Relaxed structures from a DFT study of these cases:
- a C vacancy with added 2 H near the interface of nitrided SiO2 on the polar faces of 4H-SiC
- a C vacancy near the interface of nitrided SiO2 on the polar faces of 4H-SiC

They can include metastable forms and reference structures, such as a clean host or a free molecule. Learned potentials proposed many of the starting structures, and made any amorphous part.

A periodic cell (C82H5N13O62Si122, charge +3, net moment 1 μB), relaxed in r2SCAN:
284
Lattice="11.0972 0 0 -0.4268 11.089 0 -0.4669 -0.38 26.8402" pbc="T T T"
C 8 0.715 0.531
C 3.283 7.265 0.64
C 0.245 7.93 0.647
C 2.038 2.068 0.705
C 6.338 6.519 0.731
C 10.141 2.95 0.784
N 5.022 1.391 0.914
C 1.225 5.055 0.855
N 8.404 8.795 0.879
N 5.423 9.585 0.853
N 2.471 10.27 0.933
N 10.561 10.981 0.891
N 7.108 3.623 0.961
N 4.204 4.288 0.965
N 9.26 5.836 1.001
Si 7.129 10.03 1.226
Si 1.591 0.346 1.343
Si 9.738 1.152 1.287
Si 6.699 1.916 1.33
Si 3.767 2.594 1.344
Si 5.051 7.891 1.27
Si 2.016 8.6 1.325
Si 10.066 9.314 1.282
Si 4.162 10.784 1.344
Si 0.773 3.33 1.413
Si 8.79 4.141 1.416
Si 5.85 4.778 1.425
Si 2.951 5.496 1.418
Si 8.07 7.093 1.394
Si -0.145 6.239 1.457
C 1.597 0.386 3.239
C 9.705 1.141 3.201
C 6.731 1.872 3.225
C 3.729 2.602 3.248
C 5.005 7.78 3.176
C 2.018 8.502 3.207
C 10.151 9.24 3.197
C 7.153 10.034 3.163
C 4.165 10.747 3.235
C 0.762 3.341 3.287
C 8.849 4.098 3.289
C 5.87 4.836 3.293
C 2.897 5.57 3.286
C -0.102 6.294 3.309
C 7.992 7.064 3.269
Si 6.308 0.157 3.844
Si 6.72 8.31 3.843
Si 3.735 9.023 3.843
Si 8.858 10.499 3.825
Si 3.306 0.885 3.869
Si 0.318 1.615 3.871
Si 8.428 2.364 3.872
Si 5.443 3.097 3.884
Si 2.468 3.834 3.904
Si 10.564 4.565 3.914
Si 7.572 5.332 3.91
Si 4.598 6.067 3.89
Si 1.608 6.79 3.893
Si 9.708 7.542 3.894
Si 0.741 9.754 3.856
C 6.321 0.153 5.741
C 8.864 10.485 5.738
C 3.313 0.884 5.769
C 0.323 1.615 5.774
C 8.44 2.36 5.771
C 5.45 3.101 5.78
C 2.465 3.845 5.795
C 10.571 4.576 5.801
C 7.574 5.33 5.795
C 4.595 6.071 5.783
C 1.605 6.802 5.794
C 9.705 7.543 5.786
C 6.711 8.29 5.757
C 3.734 9.015 5.752
C 0.748 9.742 5.761
Si 4.194 10.749 6.332
Si 1.605 0.38 6.364
Si 9.712 1.116 6.379
Si 6.736 1.873 6.388
Si 3.745 2.613 6.396
Si 0.757 3.343 6.405
Si 8.853 4.093 6.395
Si 5.868 4.831 6.408
Si 2.894 5.573 6.408
Si -0.111 6.31 6.403
Si 7.993 7.053 6.405
Si 5.012 7.788 6.397
Si 2.03 8.523 6.387
Si 10.135 9.262 6.396
Si 7.157 10.006 6.376
C 4.225 10.757 8.216
C 1.615 0.366 8.284
C 9.718 1.106 8.268
C 6.739 1.878 8.285
C 3.743 2.614 8.29
C 0.756 3.336 8.3
C 8.847 4.097 8.274
C 5.857 4.829 8.304
C 2.888 5.579 8.3
C -0.114 6.319 8.289
C 7.992 7.05 8.306
C 5.004 7.786 8.301
C 2.031 8.534 8.331
C 10.139 9.265 8.305
C 7.16 10.002 8.279
Si 2.54 10.271 8.738
Si -0.1 -0.108 8.932
Si 8.008 0.637 8.916
Si 5.035 1.396 8.889
Si 2.052 2.078 8.895
Si 10.105 2.843 8.864
Si 7.148 3.608 8.923
Si 4.154 4.341 8.944
Si 1.175 5.098 8.893
Si 9.278 5.811 8.928
Si 6.281 6.551 8.938
Si 0.302 8.031 8.947
Si 8.426 8.772 8.928
Si 5.462 9.499 8.895
Si 3.301 7.295 8.953
H 3.01 10.421 10.296
C 10.079 2.832 10.718
C -0.144 -0.109 10.85
C 7.98 0.637 10.82
C 5.005 1.398 10.798
C 2.054 1.99 10.776
C 7.134 3.611 10.822
C 1.16 5.091 10.763
C 9.256 5.799 10.837
C 6.253 6.552 10.839
C 8.402 8.772 10.829
C 5.427 9.482 10.809
C 4.131 4.339 10.859
C 3.247 7.335 10.875
C 0.239 8.004 10.864
Si 0.717 3.316 11.173
Si 6.718 1.899 11.44
Si 8.855 4.065 11.449
Si 7.971 7.043 11.449
Si 4.327 10.794 11.442
Si 9.676 1.157 11.453
Si 3.698 2.604 11.482
Si 5.855 4.827 11.489
Si 2.824 5.536 11.52
Si -0.152 6.239 11.515
Si 4.978 7.76 11.511
Si 10.078 9.268 11.505
Si 7.137 10.005 11.455
H 1.755 10.061 11.514
Si 1.857 8.339 11.63
Si 1.408 0.455 11.669
C 0.714 3.311 12.899
C 9.697 1.168 13.35
C 6.659 1.885 13.301
C 7.976 7.056 13.311
C 7.083 10.007 13.334
C 4.068 10.7 13.283
C 3.67 2.608 13.376
C 8.88 4.044 13.367
C 5.887 4.83 13.398
C 2.806 5.498 13.448
C 4.947 7.724 13.423
C 1.923 8.454 13.443
C 10.085 9.305 13.406
C -0.149 6.242 13.463
C 1.539 0.418 13.573
Si 6.239 0.166 13.941
Si 8.376 2.356 13.947
Si 2.192 3.729 13.914
Si -0.402 4.38 13.926
Si 7.643 5.328 13.945
Si 3.655 8.964 13.943
Si 3.303 0.898 14.015
Si 0.307 1.855 13.966
Si 5.405 3.13 14.01
Si 9.647 7.573 13.992
Si 6.681 8.262 13.99
Si 8.774 10.55 13.968
Si 4.539 5.955 14.08
Si 0.669 9.727 14.145
Si 1.539 6.694 14.154
C 0.71 3.313 15.227
H 6.69 8.271 15.468
O 3.625 0.947 15.62
O 8.352 2.175 15.577
O 7.94 5.444 15.551
O 3.453 8.974 15.558
O 8.519 10.726 15.592
N 6.262 0.396 15.672
O 4.545 5.677 15.709
N 9.481 7.766 15.693
N 5.356 3.099 15.758
N 1.627 6.787 15.902
N 0.707 9.416 15.864
Si 7.885 0.737 16.216
Si 5.033 1.461 16.309
H 0.693 3.293 16.315
Si 2.12 8.439 16.34
Si 8.972 6.304 16.463
O 10.353 5.434 16.701
Si 10.44 8.762 16.748
Si 5.005 4.495 16.763
Si 0.597 6.24 17.22
O 6.121 5.169 17.728
O 7.853 0.848 17.784
O 3.9 3.923 17.836
O 8.218 6.756 17.781
O 0.013 7.67 17.751
O 4.882 1.508 17.915
O 2.596 8.423 17.851
O 9.711 9.676 17.853
O 1.158 5.638 18.626
Si 6.866 6.342 18.562
O 5.952 7.67 18.71
O 0.291 0.62 18.809
Si 3.98 2.586 18.773
O 2.501 1.985 18.974
Si 9.998 10.469 19.236
Si 7.599 0.386 19.311
Si 2.471 8.848 19.399
O 6.02 10.33 19.366
O 2.085 10.416 19.403
Si 1.717 0.729 19.58
O 9.002 -0.204 19.806
Si 5.533 8.822 19.777
O 7.432 5.807 19.967
Si 0.683 6.362 20.046
O 3.945 8.753 20.032
O 7.391 1.748 20.148
O 10.146 6.209 20.13
O 1.426 7.823 20.11
O 4.626 2.811 20.223
O -0.39 9.796 20.566
Si 8.809 5.519 20.773
O 8.93 3.894 20.888
O 1.395 0.86 21.175
O 6.229 8.422 21.173
Si 7.916 2.713 21.355
O 1.209 5.622 21.393
Si 5.13 2.618 21.744
Si 0.2 10.662 21.831
O 6.546 3.386 21.925
O 5.424 1.071 22.154
O 8.598 6.154 22.239
O 7.583 10.426 22.159
O 8.653 1.833 22.504
Si 6.602 9.205 22.519
O 10.523 0.024 22.788
O 3.986 3.13 22.754
O 1.263 9.896 22.795
Si 8.97 0.322 22.993
Si 1.319 5.77 22.987
O 5.304 9.807 23.268
O 2.385 6.911 23.423
Si 5.274 0.239 23.532
Si 7.75 6.634 23.501
O 7.339 8.18 23.487
O 1.837 4.377 23.588
O 6.424 5.714 23.676
O -0.063 6.154 23.73
O 3.716 0.22 23.887
Si 3.2 3.66 24.043
Si 2.028 10.357 24.15
O 8.624 0.015 24.569
O 4.6 7.318 24.741
O 6.133 0.881 24.776
O 4.213 4.684 24.797
Si 5.314 5.857 24.819
O 8.662 6.564 24.827
Si 3.008 7.54 24.753
O 2.55 9.051 24.943
O 1.502 0.125 25.133
O 2.673 2.531 25.081
Si 10.146 6.051 25.064
O -0.041 2.17 25.198
O 8.273 2.385 25.342
Si 7.601 0.881 25.483
O 10.003 4.483 25.463
Si 1.434 1.654 25.66
Si 9.744 2.917 25.796
O 2.536 6.696 26.116
O -0.243 7.173 26.108
O 6.151 5.873 26.21
H 0.803 4.671 26.604

A periodic cell (C82H5N13O62Si122), relaxed in r2SCAN:
284
Lattice="11.0972 0 0 -0.4268 11.089 0 -0.4669 -0.38 26.8402" pbc="T T T"
C 7.99 0.704 0.536
C 2.03 2.061 0.709
C 6.348 6.516 0.75
C 3.292 7.288 0.686
C 0.214 7.95 0.68
C 10.134 2.942 0.79
N 5.011 1.38 0.913
C 1.221 5.061 0.856
N 8.382 8.785 0.877
N 5.413 9.566 0.855
N 2.455 10.251 0.932
N 10.547 10.972 0.889
N 7.102 3.611 0.964
N 4.2 4.287 0.965
N 9.257 5.825 1.001
Si 7.111 10.007 1.243
Si 9.732 1.137 1.299
Si 6.687 1.906 1.342
Si 5.035 7.852 1.269
Si 2 8.552 1.321
Si 10.051 9.29 1.287
Si 4.146 10.759 1.348
Si 1.581 0.326 1.351
Si 3.764 2.591 1.352
Si 0.769 3.337 1.417
Si 8.783 4.138 1.427
Si 5.849 4.778 1.431
Si 2.951 5.515 1.419
Si 8.057 7.077 1.398
Si -0.152 6.252 1.461
C 1.582 0.381 3.239
C 9.685 1.136 3.202
C 6.716 1.861 3.232
C 3.719 2.594 3.248
C 5.004 7.77 3.185
C 2 8.496 3.217
C 10.132 9.239 3.201
C 7.14 10.027 3.172
C 4.152 10.734 3.234
C 0.751 3.341 3.283
C 8.838 4.09 3.296
C 5.863 4.827 3.298
C 2.89 5.562 3.287
C -0.113 6.289 3.312
C 7.989 7.057 3.274
Si 3.722 9.002 3.842
Si 8.847 10.488 3.837
Si 6.292 0.142 3.857
Si 3.295 0.872 3.872
Si 0.299 1.613 3.865
Si 8.411 2.356 3.885
Si 5.431 3.089 3.894
Si 2.459 3.828 3.907
Si 10.553 4.566 3.921
Si 7.563 5.33 3.919
Si 4.591 6.061 3.898
Si 1.599 6.784 3.897
Si 9.698 7.541 3.902
Si 6.709 8.297 3.851
Si 0.728 9.738 3.857
C 0.292 1.623 5.749
C 3.728 8.998 5.745
C 8.85 10.482 5.747
C 6.302 0.14 5.75
C 3.299 0.871 5.764
C 8.413 2.356 5.782
C 5.434 3.09 5.786
C 2.453 3.831 5.794
C 10.554 4.577 5.804
C 7.563 5.326 5.801
C 4.588 6.059 5.786
C 1.598 6.784 5.786
C 9.699 7.541 5.792
C 6.707 8.282 5.761
C 0.738 9.736 5.754
Si 1.57 0.389 6.343
Si 9.692 1.116 6.386
Si 6.709 1.858 6.413
Si 3.73 2.593 6.409
Si 0.738 3.34 6.405
Si 8.838 4.089 6.409
Si 5.858 4.82 6.419
Si 2.886 5.558 6.412
Si -0.116 6.312 6.415
Si 7.99 7.051 6.416
Si 5.008 7.778 6.405
Si 2.024 8.504 6.385
Si 10.132 9.262 6.408
Si 7.144 9.997 6.395
Si 4.175 10.728 6.354
C 1.558 0.396 8.202
C 4.19 10.718 8.228
C 9.688 1.113 8.271
C 6.699 1.854 8.311
C 3.728 2.586 8.297
C 0.736 3.343 8.292
C 8.83 4.097 8.285
C 5.852 4.812 8.31
C 2.89 5.556 8.295
C -0.111 6.329 8.3
C 7.997 7.047 8.311
C 5.012 7.765 8.3
C 2.037 8.507 8.285
C 10.142 9.27 8.31
C 7.146 9.99 8.294
Si 2.45 10.277 8.712
Si -0.113 -0.088 8.93
Si 7.984 0.626 8.932
Si 4.984 1.331 8.942
Si 2.021 2.073 8.89
Si 10.092 2.846 8.87
Si 7.131 3.583 8.939
Si 1.175 5.1 8.897
Si 9.287 5.816 8.938
Si 6.291 6.534 8.945
Si 8.436 8.772 8.944
Si 5.441 9.478 8.932
Si 4.15 4.309 8.954
Si 3.315 7.272 8.957
Si 0.338 8.054 8.963
H 2.463 10.496 10.144
C 10.073 2.849 10.722
C -0.171 -0.057 10.849
C 7.96 0.624 10.832
C 4.905 1.227 10.848
C 2.007 2.066 10.767
C 7.125 3.559 10.836
C 1.179 5.114 10.763
C 9.313 5.821 10.842
C 6.316 6.504 10.844
C 8.465 8.772 10.843
C 5.483 9.419 10.837
C 4.154 4.271 10.867
C 3.343 7.204 10.864
C 0.418 8.116 10.879
Si 0.711 3.356 11.175
Si 9.655 1.169 11.445
Si 6.645 1.817 11.448
Si 8.861 4.074 11.445
Si 8.02 7.045 11.446
Si 3.686 2.539 11.479
Si 5.87 4.79 11.486
Si 2.866 5.506 11.501
Si -0.063 6.329 11.499
Si 5.036 7.702 11.496
Si 10.167 9.302 11.494
Si 7.151 9.982 11.463
Si 4.115 10.476 11.54
Si 2.213 8.527 11.595
H 1.844 10.454 11.589
Si 1.391 0.536 11.68
C 0.715 3.335 12.905
C 9.698 1.191 13.349
C 6.658 1.876 13.318
C 8.008 7.063 13.314
C 3.669 2.599 13.396
C 8.889 4.063 13.366
C 5.901 4.823 13.402
C 2.827 5.502 13.444
C -0.119 6.278 13.45
C 4.981 7.714 13.429
C 10.126 9.328 13.411
C 7.111 10.009 13.355
C 4.122 10.693 13.428
C 1.987 8.482 13.463
C 1.519 0.48 13.647
Si 8.379 2.37 13.933
Si 2.199 3.745 13.912
Si -0.389 4.418 13.91
Si 7.655 5.338 13.937
Si 6.247 0.157 13.972
Si 0.307 1.889 13.994
Si 5.407 3.122 14.003
Si 9.683 7.597 13.975
Si 6.708 8.263 13.986
Si 3.702 8.966 14.009
Si 8.803 10.566 13.961
Si 3.312 0.891 14.062
Si 4.556 5.957 14.068
Si 1.57 6.73 14.121
Si 0.719 9.754 14.136
C 0.699 3.374 15.231
H 6.722 8.259 15.468
O 8.372 2.208 15.576
O 7.939 5.465 15.554
O 3.531 8.887 15.636
O 8.564 10.757 15.599
N 6.309 0.411 15.717
O 3.64 0.969 15.683
O 4.556 5.681 15.711
N 9.513 7.781 15.69
N 5.374 3.104 15.766
N 1.625 6.767 15.902
N 0.758 9.412 15.877
Si 7.928 0.767 16.212
Si 5.068 1.467 16.322
H 0.68 3.374 16.32
Si 2.15 8.401 16.341
Si 8.971 6.333 16.452
Si 5.01 4.496 16.746
O 10.329 5.446 16.743
Si -0.614 8.768 16.737
Si 0.595 6.241 17.213
O 6.12 5.167 17.733
O 7.929 0.88 17.792
O 3.908 3.932 17.84
O 8.198 6.8 17.763
O 0.019 7.671 17.766
O 9.755 9.689 17.85
O 4.93 1.529 17.94
O 2.593 8.364 17.873
Si 6.859 6.355 18.539
O 1.152 5.64 18.636
O 5.924 7.67 18.709
O 0.273 0.657 18.843
Si 3.997 2.594 18.767
O 2.521 1.976 18.969
Si 10.003 10.475 19.236
Si 7.616 0.387 19.29
O 6.024 10.34 19.331
Si 2.462 8.839 19.394
O 2.056 10.405 19.364
Si 1.722 0.732 19.573
O 8.996 -0.239 19.81
Si 5.526 8.84 19.759
O 7.429 5.817 19.946
Si 0.677 6.366 20.048
O 3.939 8.793 20.039
O 10.135 6.217 20.131
O 1.426 7.826 20.137
O 7.397 1.735 20.152
O 4.616 2.826 20.232
O -0.383 9.807 20.572
Si 8.797 5.521 20.76
O 8.918 3.893 20.869
O 6.236 8.446 21.15
O 1.43 0.855 21.177
Si 7.911 2.71 21.351
O 1.186 5.626 21.402
Si 5.121 2.621 21.749
Si 0.211 10.67 21.835
O 6.542 3.386 21.92
O 5.426 1.075 22.152
O 8.57 6.137 22.227
O 7.596 10.425 22.168
O 8.649 1.837 22.504
Si 6.606 9.205 22.511
O 10.529 0.052 22.778
O 3.977 3.124 22.758
O 1.26 9.896 22.8
Si 8.972 0.329 23.005
Si 1.29 5.776 23.003
O 5.306 9.809 23.25
O 2.35 6.917 23.436
Si 5.276 0.238 23.53
Si 7.725 6.61 23.498
O 7.333 8.163 23.464
O 1.824 4.372 23.573
O 6.393 5.703 23.662
O -0.102 6.134 23.729
O 3.716 0.223 23.871
Si 3.183 3.661 24.047
Si 2.034 10.352 24.157
O 8.626 0.01 24.572
O 4.591 7.316 24.694
O 6.141 0.87 24.769
O 4.2 4.678 24.787
Si 5.297 5.86 24.828
O 8.631 6.53 24.815
Si 2.992 7.52 24.783
O 2.572 9.054 24.93
O 1.502 0.126 25.123
O 2.654 2.525 25.07
Si 10.124 6.051 25.091
O -0.052 2.157 25.2
O 8.27 2.369 25.341
Si 7.601 0.867 25.506
O 9.986 4.468 25.453
Si 1.423 1.649 25.675
Si 9.736 2.911 25.812
O 2.527 6.695 26.111
O -0.286 7.146 26.111
O 6.139 5.861 26.201
H 0.799 4.691 26.606

A periodic cell (C82H5N13O62Si122, charge -1, net moment 1 μB), relaxed in r2SCAN:
284
Lattice="11.0972 0 0 -0.4268 11.089 0 -0.4669 -0.38 26.8402" pbc="T T T"
C 7.98 0.708 0.532
C 2.022 2.067 0.702
C 6.336 6.523 0.75
C 3.283 7.295 0.686
C 0.204 7.956 0.678
C 10.124 2.947 0.785
C 1.211 5.067 0.848
N 5.001 1.384 0.908
N 8.37 8.791 0.875
N 5.402 9.571 0.853
N 2.446 10.256 0.926
N 10.538 10.977 0.882
N 7.09 3.615 0.958
N 4.19 4.292 0.957
N 9.244 5.831 0.993
Si 7.099 10.012 1.248
Si 9.722 1.141 1.298
Si 6.676 1.91 1.343
Si 5.024 7.859 1.276
Si 1.99 8.558 1.323
Si 10.04 9.295 1.288
Si 1.572 0.331 1.35
Si 3.755 2.596 1.352
Si 0.759 3.342 1.413
Si 8.771 4.143 1.424
Si 5.838 4.784 1.43
Si 2.941 5.521 1.416
Si 8.044 7.083 1.4
Si 4.136 10.764 1.351
Si -0.164 6.257 1.457
C 1.572 0.386 3.233
C 9.675 1.139 3.196
C 6.706 1.864 3.23
C 3.71 2.599 3.242
C 4.991 7.778 3.188
C 1.989 8.502 3.215
C 10.12 9.245 3.196
C 7.125 10.034 3.174
C 4.14 10.739 3.233
C 0.741 3.344 3.273
C 8.826 4.095 3.288
C 5.852 4.835 3.293
C 2.881 5.568 3.279
C -0.125 6.294 3.302
C 7.976 7.063 3.271
Si 8.833 10.493 3.841
Si 6.275 0.147 3.869
Si 3.285 0.877 3.875
Si 0.289 1.616 3.864
Si 8.402 2.359 3.883
Si 5.423 3.096 3.893
Si 2.45 3.834 3.903
Si 10.542 4.569 3.914
Si 7.553 5.335 3.919
Si 4.579 6.069 3.901
Si 1.586 6.787 3.892
Si 9.687 7.545 3.901
Si 6.696 8.304 3.858
Si 3.708 9.011 3.853
Si 0.716 9.744 3.859
C 0.284 1.624 5.74
C 0.723 9.741 5.748
C 8.833 10.486 5.746
C 6.278 0.145 5.764
C 3.288 0.881 5.76
C 8.407 2.357 5.773
C 5.43 3.1 5.778
C 2.444 3.836 5.782
C 10.543 4.577 5.788
C 7.555 5.332 5.796
C 4.577 6.069 5.786
C 1.583 6.783 5.771
C 9.687 7.544 5.785
C 6.692 8.289 5.764
C 3.71 9.008 5.754
Si 1.564 0.394 6.348
Si 9.687 1.117 6.39
Si 6.704 1.866 6.414
Si 3.725 2.603 6.405
Si 0.73 3.341 6.397
Si 8.831 4.09 6.404
Si 5.849 4.83 6.422
Si 2.872 5.563 6.41
Si -0.13 6.308 6.406
Si 7.977 7.058 6.419
Si 4.99 7.791 6.419
Si 2.003 8.502 6.387
Si 10.118 9.266 6.409
Si 7.125 10.005 6.409
Si 4.143 10.738 6.391
C 1.559 0.404 8.194
C 9.691 1.11 8.267
C 6.705 1.867 8.299
C 3.734 2.606 8.277
C 0.733 3.342 8.272
C 8.828 4.095 8.273
C 5.848 4.829 8.307
C 2.875 5.56 8.285
C -0.132 6.313 8.28
C 7.982 7.055 8.308
C 4.987 7.787 8.31
C 2.002 8.487 8.264
C 10.125 9.27 8.301
C 7.12 10.002 8.3
C 4.14 10.739 8.28
Si 2.393 10.244 8.774
Si -0.098 -0.092 8.941
Si 7.989 0.636 8.938
Si 4.995 1.372 8.947
Si 2.033 2.085 8.882
Si 10.096 2.843 8.866
Si 7.133 3.598 8.938
Si 1.161 5.094 8.892
Si 9.269 5.812 8.932
Si 6.272 6.558 8.948
Si 0.3 8.027 8.947
Si 8.416 8.786 8.947
Si 4.144 4.325 8.95
Si 3.283 7.275 8.958
Si 5.404 9.51 8.969
H 2.024 10.325 10.219
C 2.048 2.091 10.736
C 10.093 2.842 10.714
C -0.046 -0.081 10.846
C 8.006 0.642 10.832
C 5.021 1.396 10.833
C 7.152 3.61 10.83
C 1.163 5.102 10.754
C 9.277 5.808 10.832
C 6.282 6.56 10.841
C 8.431 8.797 10.839
C 4.16 4.315 10.857
C 3.289 7.204 10.861
C 0.292 8.015 10.857
C 5.387 9.519 10.862
Si 0.739 3.326 11.161
H 2.939 9.553 11.322
Si 9.749 1.14 11.437
Si 6.714 1.879 11.444
Si 8.874 4.071 11.437
Si 8 7.063 11.437
Si 3.71 2.589 11.46
Si 5.871 4.83 11.475
Si 2.853 5.508 11.49
Si -0.114 6.276 11.49
Si 4.978 7.771 11.489
Si 10.157 9.308 11.478
Si 7.107 10.014 11.457
Si 4.028 10.808 11.543
Si 1.757 0.386 11.59
Si 1.991 8.385 11.575
C 0.739 3.323 12.89
C 9.732 1.177 13.336
C 6.692 1.887 13.32
C 8.005 7.064 13.306
C 3.692 2.603 13.387
C 8.906 4.057 13.358
C 5.908 4.836 13.392
C 2.83 5.495 13.436
C -0.125 6.254 13.448
C 4.97 7.728 13.418
C 10.129 9.317 13.398
C 7.12 10.016 13.352
C 4.149 10.715 13.443
C 1.966 8.45 13.452
C 1.577 0.439 13.625
Si 0.36 1.843 13.938
Si 8.416 2.363 13.924
Si 2.216 3.733 13.903
Si -0.369 4.388 13.904
Si 7.665 5.335 13.922
Si 8.819 10.561 13.947
Si 6.265 0.161 13.971
Si 5.427 3.129 13.989
Si 9.686 7.588 13.96
Si 6.702 8.271 13.97
Si 3.691 8.981 13.967
Si 3.334 0.888 14.07
Si 4.556 5.969 14.05
Si 1.567 6.709 14.117
Si 0.726 9.751 14.11
C 0.727 3.342 15.213
O 7.941 5.456 15.545
H 6.715 8.257 15.453
O 8.417 2.208 15.571
O 3.505 8.904 15.599
O 8.58 10.748 15.591
N 6.336 0.429 15.722
O 3.663 1.003 15.698
O 4.562 5.697 15.7
N 9.516 7.768 15.682
N 5.401 3.122 15.759
N 1.625 6.756 15.902
N 0.748 9.405 15.867
Si 7.958 0.772 16.2
Si 5.096 1.487 16.317
H 0.71 3.335 16.303
Si 2.139 8.401 16.314
Si 8.979 6.32 16.437
Si 5.015 4.507 16.727
O 10.333 5.432 16.745
Si -0.615 8.759 16.723
Si 0.596 6.234 17.204
O 6.115 5.176 17.732
O 7.967 0.886 17.786
O 3.91 3.942 17.826
O 8.213 6.785 17.758
O 0.017 7.664 17.763
O 2.596 8.374 17.85
O 9.751 9.675 17.849
O 4.963 1.553 17.942
Si 6.867 6.359 18.524
O 1.151 5.637 18.635
O 5.946 7.685 18.692
O 0.285 0.649 18.826
Si 4.009 2.607 18.75
O 2.536 1.977 18.959
Si 10.009 10.471 19.222
Si 7.635 0.398 19.276
O 6.04 10.352 19.321
Si 2.472 8.842 19.37
O 2.071 10.409 19.366
Si 1.731 0.734 19.557
Si 5.538 8.851 19.738
O 9.011 -0.227 19.814
O 7.426 5.827 19.942
Si 0.677 6.377 20.035
O 3.952 8.795 20.014
O 7.405 1.742 20.145
O 10.134 6.232 20.133
O 1.44 7.831 20.124
O 4.613 2.847 20.226
O -0.376 9.807 20.562
Si 8.795 5.534 20.753
O 8.919 3.905 20.867
O 6.24 8.456 21.136
O 1.427 0.863 21.161
Si 7.914 2.718 21.343
O 1.18 5.64 21.397
Si 5.12 2.633 21.738
Si 0.211 10.678 21.82
O 6.544 3.391 21.914
O 5.422 1.084 22.139
O 8.563 6.147 22.222
O 7.591 10.436 22.166
O 8.652 1.846 22.498
Si 6.601 9.214 22.499
O 10.528 0.054 22.766
O 3.979 3.132 22.755
O 1.261 9.908 22.791
Si 8.973 0.337 22.999
Si 1.282 5.786 22.996
O 5.296 9.816 23.232
O 2.336 6.93 23.434
Si 5.272 0.246 23.517
Si 7.718 6.619 23.492
O 7.323 8.172 23.457
O 1.822 4.383 23.561
O 6.387 5.71 23.659
O -0.111 6.136 23.726
O 3.713 0.236 23.862
Si 3.178 3.67 24.04
Si 2.031 10.366 24.148
O 8.628 0.019 24.567
O 4.582 7.326 24.675
O 6.141 0.872 24.755
O 4.193 4.689 24.781
Si 5.289 5.871 24.824
O 8.624 6.542 24.808
Si 2.985 7.532 24.779
O 2.571 9.068 24.921
O 1.496 0.138 25.111
O 2.645 2.535 25.061
Si 10.116 6.058 25.089
O -0.06 2.167 25.194
O 8.262 2.374 25.334
O 9.972 4.473 25.444
Si 7.597 0.87 25.504
Si 1.415 1.658 25.672
Si 9.726 2.916 25.81
O 2.524 6.709 26.106
O -0.293 7.154 26.105
O 6.126 5.879 26.197
H 0.791 4.697 26.598
